Computed values

Cd$_{6}$Te$_{3}$S$_{2}$Se in Cm, monoclinic | r²SCAN | effective mass of electrons 0.11 m₀
Zn$_{2}$KCsP$_{2}$ in P$\bar{3}$m1, trigonal | r²SCAN | effective mass of electrons 0.43 m₀
InBiZnS$_{4}$ in Imma, orthorhombic | GGA-PBEsol | effective mass of electrons 0.23 m₀
Ag$_{2}$TeI$_{6}$ in R$\bar{3}$, rhombohedral | rVV10 (remark: doubtful) | effective mass of electrons 0.80 m₀
CuBa$_{2}$O$_{2}$F in R$\bar{3}$m, rhombohedral | GGA-PBEsol (remark: doubtful) | effective mass of electrons 1.25 m₀
Al5As2Sb3 in I-4m2 | GGA-PBEsol | effective mass of electrons 0.13 m₀
Zn$_{3}$PI$_{3}$ in Pm, monoclinic | DFT-LDA | effective mass of electrons 0.16 m₀
PtRbCsH$_{2}$ in R3m, rhombohedral | r²SCAN | effective mass of electrons 0.71 m₀
Ga$_{5}$AlN$_{6}$ in R3, rhombohedral | DFT-LDA | effective mass of electrons 0.22 m₀
GaFrO$_{2}$ in I$\bar{4}$2d, tetragonal | AM05 | effective mass of electrons 0.27 m₀
SnSr$_{4}$GeO$_{8}$ in C2/m, monoclinic | DFT-LDA | effective mass of electrons 0.38 m₀
BeCd$_{2}$SeTe$_{2}$ in P3m1, trigonal | EV93 | effective mass of electrons 0.15 m₀
MgCdZn4O6 in P3m1 | r2SCAN+D3(BJ) | effective mass of electrons 0.23 m₀
Mo$_{2}$WS$_{5}$Te in Cm, monoclinic | r²SCAN | effective mass of electrons 0.64 m₀
K$_{2}$HSBr in P2$_{1}$/m, monoclinic | GGA-PBEsol | effective mass of electrons 0.38 m₀
BiYS$_{2}$Se in P2/m, monoclinic | r2SCAN+D3(BJ) | effective mass of electrons 0.33 m₀
Mo$_{3}$SSe$_{4}$Te in Cm, monoclinic | TASK (remark: doubtful) | effective mass of electrons 0.82 m₀
SnSi$_{3}$O$_{8}$ in Pmmm, orthorhombic | GGA-PBEsol | effective mass of electrons 0.35 m₀
RhLiF$_{4}$ in Cmmm, orthorhombic | rVV10 (remark: doubtful) | effective mass of electrons 5.14 m₀
AlCaNaH$_{6}$ in F$\bar{4}$3m, cubic | HSE | effective mass of electrons 0.51 m₀
ZrSi$_{5}$N$_{8}$ in F$\bar{4}$3m, cubic | r²SCAN | effective mass of electrons 0.51 m₀
AgMgInSe3 in Cm | AK13 | effective mass of electrons 0.29 m₀
BeMg$_{2}$Te$_{3}$ in Cc, monoclinic | r2SCAN+D3(BJ)-ATM | effective mass of electrons 0.37 m₀
MgZnCs$_{2}$I$_{2}$Br$_{4}$ in I4/mmm, tetragonal | r²SCAN | effective mass of electrons 0.31 m₀